First-principles data

Q: What does PBEsol ΔSCF on r²SCAN+rVV10 geometries give for a surface Al atom (bonded to 2 F and O, and to F of the adsorbate; 0.2 Å below the adsorbate-free surface's top heavy atom) beside intact adsorbed BF3 on a-Al2O3 (7.2 F/nm²) (coverage 0.90 per nm²) (remark: its lab check passed, but had no case like this; one small patch, and a learned potential made the glass; the surface is metastable, as it has a lower form; a bond of the surface opens)?
A: The core-level Al 2p3/2 binding-energy shift (relative to the substrate's own line) is 0.15 eV.

Q: What does RPBE ΔSCF on r²SCAN+rVV10 geometries give for a surface Al atom (bonded to 6 Ru and 3 Al, and to 2 C and W of the adsorbate; 0.1 Å below the adsorbate-free surface's top heavy atom) beside intact adsorbed W(CO)6 on clean RuAl(110) surface (coverage 1.00 per nm²) (remark: its lab check passed, but had no case like this; at best metastable, as a reacted form is lower)?
A: The core-level Al 2p3/2 binding-energy shift (relative to the substrate's own line) is 0.78 eV.

Task: estimate the HSE06 ΔSCF on r²SCAN+rVV10 geometries result for a surface Al atom (bonded to H and 3 N; 0.1 Å above the adsorbate-free surface's top heavy atom) beside reacted H2 (split into H (on N) and H (on Al)) on clean AlN(10-10) surface (coverage 1.08 per nm²) (remark: its lab check passed, but had no case like this; other products may be lower).
Answer: core-level Al 2p3/2 binding-energy shift (relative to the substrate's own line) -0.28 eV

Task: estimate the PBEsol ΔSCF on r²SCAN+rVV10 geometries result for a surface Al atom (bonded to 6 Ni and 3 Al, and to F of the adsorbate; 0.2 Å above the adsorbate-free surface's top heavy atom) beside reacted ClF3 (split into Cl (on Al and Ni) and 3 × F (on Al)) on clean NiAl(110) surface (coverage 1.08 per nm²) (remark: its lab check passed, but had no case like this; other products may be lower).
Answer: core-level Al 2p3/2 binding-energy shift (relative to the substrate's own line) 0.18 eV

Q: What does r²SCAN ΔSCF on r²SCAN+rVV10 geometries give for an Al atom (in C3H10AlN; bonded to H and N, and to Ni and Si of the surface) of reacted AlH3(NMe3) (split into C3H11AlN (on Ni and Si) and H (on Si)) on clean NiSi(010) (Pnma setting, b the shortest axis) (coverage 0.89 per nm²) (remark: not checked against measurements; the thin slab distorts; the surface is metastable, as it has a lower form; other products may be lower)?
A: The core-level Al 2p3/2 binding-energy shift (relative to Al bonded to 3 H and N in gaseous AlH3(NMe3), after adding the adsorbate-free surface's work function) is -0.16 eV, the initial-state part of the Al 2p3/2 shift (relative to Al bonded to 3 H and N in gaseous AlH3(NMe3), after adding the adsorbate-free surface's work function) is 3.07 eV and the final-state (screening) part of the Al 2p3/2 shift (relative to Al bonded to 3 H and N in gaseous AlH3(NMe3), after adding the adsorbate-free surface's work function) is -3.23 eV.

Q: What does r²SCAN ΔSCF on r²SCAN+rVV10 geometries give for an Al atom (in C2H6Al; bonded to 2 C, and to O of the surface) of reacted AlMe3 (split into C2H6Al (on O) and CH3 (on Si)) on a-SiO2 with CH3 bonded to surface Si at 4.1 groups/nm² (coverage 0.69 per nm²) (remark: not checked against measurements; one small patch, and a learned potential made the glass; other products may be lower)?
A: The core-level Al 2p3/2 binding-energy shift (relative to Al bonded to 3 C in gaseous AlMe3) is -0.11 eV, the initial-state part of the Al 2p3/2 shift (relative to Al bonded to 3 C in gaseous AlMe3) is 0.56 eV and the final-state (screening) part of the Al 2p3/2 shift (relative to Al bonded to 3 C in gaseous AlMe3) is -0.67 eV.

Task: estimate the r²SCAN ΔSCF on r²SCAN+rVV10 geometries result for an Al atom (in AlCl; bonded to Cl, and to 3 Co of the surface) of reacted AlCl3 (split into AlCl (on Co) and 2 × Cl (on Co)) on pristine Co(0001) (coverage 1.19 per nm²) (remark: not checked against measurements; other products may be lower).
Answer: core-level Al 2p3/2 binding-energy shift (relative to Al bonded to 3 Cl in gaseous AlCl3, after adding the adsorbate-free surface's work function) -4.56 eV, initial-state part of the Al 2p3/2 shift (relative to Al bonded to 3 Cl in gaseous AlCl3, after adding the adsorbate-free surface's work function) -1.07 eV and final-state (screening) part of the Al 2p3/2 shift (relative to Al bonded to 3 Cl in gaseous AlCl3, after adding the adsorbate-free surface's work function) -3.49 eV

Q: What does PBEsol ΔSCF on r²SCAN+rVV10 geometries give for an Al atom (bonded to 2 C and Cl, and to O of the surface) of intact adsorbed AlMe2Cl on amorphous HfO2 surface with OH at an areal density of 6.7 nm⁻² (coverage 0.84 per nm²) (remark: not checked against measurements; one small patch, and a learned potential made the glass)?
A: The core-level Al 2p3/2 binding-energy shift (relative to Al bonded to 2 C and Cl in gaseous AlMe2Cl) is -3.02 eV.

Task: estimate the r²SCAN ΔSCF on r²SCAN+rVV10 geometries result for an Al atom (bonded to O and 2 C, and to O of the surface) of intact adsorbed AlMe2(OiPr) on (0001) face of ruthenium with 25% of its hcp hollows filled by oxygen in a 2×2 superstructure (coverage 0.99 per nm²) (remark: not checked against measurements).
Answer: core-level Al 2p3/2 binding-energy shift (relative to Al bonded to O and 2 C in gaseous AlMe2(OiPr), after adding the adsorbate-free surface's work function) -1.64 eV, initial-state part of the Al 2p3/2 shift (relative to Al bonded to O and 2 C in gaseous AlMe2(OiPr), after adding the adsorbate-free surface's work function) 0.35 eV and final-state (screening) part of the Al 2p3/2 shift (relative to Al bonded to O and 2 C in gaseous AlMe2(OiPr), after adding the adsorbate-free surface's work function) -1.99 eV

Task: estimate the r²SCAN ΔSCF on r²SCAN+rVV10 geometries result for an Al atom (bonded to 2 C and Cl, and to O of the surface) of intact adsorbed AlMe2Cl on amorphous InGaZnO4 surface with OH at an areal density of 6.9 nm⁻² (coverage 0.86 per nm²) (remark: not checked against measurements; one small patch, and a learned potential made the glass; the surface is metastable, as it has a lower form; a bond of the surface opens).
Answer: core-level Al 2p3/2 binding-energy shift (relative to Al bonded to 2 C and Cl in gaseous AlMe2Cl) -2.14 eV, initial-state part of the Al 2p3/2 shift (relative to Al bonded to 2 C and Cl in gaseous AlMe2Cl) -0.96 eV and final-state (screening) part of the Al 2p3/2 shift (relative to Al bonded to 2 C and Cl in gaseous AlMe2Cl) -1.18 eV

Task: estimate the HSE06 ΔSCF on r²SCAN+rVV10 geometries result for an Al atom (bonded to 2 C and Cl, and to N of the surface) of intact adsorbed AlMe2Cl on Si(100)-(2×1), with one NH2 and one H on each dimer, and every NH2 on the same side of the row (coverage 0.85 per nm²) (remark: not checked against measurements).
Answer: core-level Al 2p3/2 binding-energy shift (relative to Al bonded to 2 C and Cl in gaseous AlMe2Cl) -3.14 eV